crystal, space group, method, a [Å], b [Å], length of lattice vector c [Å]
FeNi5, Amm2, r2SCAN, 4.035, 2.473, 12.88